Calculated properties

monoclinic HfO2, interstitial gold atom (Au_{i}), total magnetic moment 1 μB for q = +2 and 0 μB for q = +1
functional: HSE06
remark: one charge is never the lowest (negative U); one vibration describes it poorly; the host also self-traps holes; such barriers missed their lab check, and real ones can be far lower
classical barrier for hole capture at charge state +1 (configuration-coordinate diagram): 0.07 eV
Marcus hole-capture barrier, q = +1: 0.02 eV